anhydrite (CaSO4) by r2SCAN+D3(BJ)-ATM → enthalpy of formation -2.4 eV per atom; vs experimental value: formation enthalpy = -342.76 kcal/mol, or -2.4773 eV/atom (anhydrite, insoluble)
GeSiO4(001) (P2_1, monoclinic), 7.0 Å film by DFT (PBEsol) → average nearest-neighbor distance ⟨dNN⟩ 1.642 Å, extent of the slab's atomic coordinates along the surface normal 6.512 Å, minimum interatomic distance 1.632 Å